a threefold-coordinated Si atom with one dangling bond and three N neighbours, near the interface between Si₃N₄ and the polar faces of Al₀.₂₅Ga₀.₇₅N (5.1 Å into the amorphous Si3N4 from interface 2, the N face, (000-1), of Al0.25Ga0.75N against Si3N4, total charge 0, reaction: Si-H + HF → Si-F + H2) was studied in r²SCAN (remark: one path at one site in one model; not checked against measurements), where its reactant-state energy measured from the neutral passivated site and a gas-phase HF molecule at infinite separation equals 0.03 eV, its saddle-point energy measured from the neutral passivated site and a gas-phase HF molecule at infinite separation equals 1.71 eV, its relative energy of the final state (zero = neutral passivated site alone + HF gas) equals 1.00 eV and its reaction energy for infinitely separated reactants and products equals -1.33 eV.